{"formula": "In5P4Sb", "sg": "I-4m2", "xc": "HSE06", "calculated bandgap [eV]": 0.72}
{"formula": "TiIr", "sg": "Cmmm", "case": "+1.5% biaxial strain parallel to (001), zero out-of-plane strain", "measured": "unstrained TiIr (phase not stated): band gap 0 eV (a metal, no gap)", "xc": "GAM", "calculated bandgap [eV]": 0.00}
{"formula": "Al5As2Sb3", "sg": "Imm2", "xc": "HSE06", "calculated bandgap [eV]": 1.40}
{"formula": "iron disilicide (FeSi2)", "sg": "P42/mnm", "measured": "FeSi2 (β, Cmce): band gap 0.85 eV (direct, approximate)", "xc": "LAK", "calculated bandgap [eV]": 0.83}
{"formula": "Zr2N2Se", "sg": "P63/mmc", "xc": "HISS", "calculated bandgap [eV]": 1.55}
{"formula": "BaMnAs", "sg": "P4/nmm", "xc": "HSE06+D3(BJ)", "remark": "doubtful: it relaxed to a cell whose proportions differ from the given one's by over 8%", "calculated bandgap [eV]": 0.00}
{"formula": "WMoRu2", "sg": "Pmmm", "case": "in the WMoPt2 lattice", "xc": "revTPSS", "calculated bandgap [eV]": 0.00}
{"formula": "CdZn2S3", "sg": "I-4m2", "case": "+3% biaxial strain parallel to (001), zero out-of-plane strain", "xc": "WC", "calculated bandgap [eV]": 1.30}
{"formula": "Mg2SeTe", "sg": "P3m1", "case": "-1.5% (0001) biaxial strain", "xc": "GW (G0W0@PBEsol)", "calculated bandgap [eV]": 2.98}
{"formula": "aluminium nitride (AlN)", "sg": "R3m", "case": "uniaxial strain ε = +1.6% along [0001]", "measured": "unstrained AlN (phase not stated): band gap 6.2 eV (298 K, second group's measurement, ±0.1 eV, optical absorption)", "xc": "HSE06", "calculated bandgap [eV]": 5.14}
{"formula": "InGa3P2Sb2", "sg": "P-4m2", "case": "-3% biaxial strain parallel to (001), zero out-of-plane strain", "xc": "HSE06", "calculated bandgap [eV]": 0.95}
{"formula": "Hf2ZrAl3", "sg": "Cmmm", "case": "in the Hf2ZrIn3 lattice", "xc": "HSE06", "calculated bandgap [eV]": 0.00}